compound & symmetry & functional & lowest q = 0 optical phonon frequency ν$_{opt}$ (minus sign if imaginary) [cm-1] \\
\hline
CBr2O4 & Pna21 & rVV10 & 20.46 \\
Cr$_6$O & P-31m & PBEsol & 113.7 \\
Ba$_2$GaNbO$_6$ & Fm-3m & MACE-MPA-0+D3(BJ) (machine-learned potential) & 127.0 \\
C$_8$H$_8$Br$_4$ & P2$_1$/c & r2SCAN+D3(BJ) & 29.84 \\